Calculated properties

binary-encounter-Bethe (BEB) theory on Hartree-Fock orbitals with an ωB97M-V threshold run on gaseous SbH2(NHtBu), name: (tert-butylamido)dihydridoantimony (remark: not checked against measurements) finished: total electron-impact ionization cross section at 70 eV = 18.3 Å², total electron-impact ionization cross section at 100 eV = 17.5 Å², total electron-impact ionization cross section at 200 eV = 13.6 Å², total electron-impact ionization cross section at 500 eV = 7.83 Å², total electron-impact ionization cross section at 1000 eV = 4.71 Å²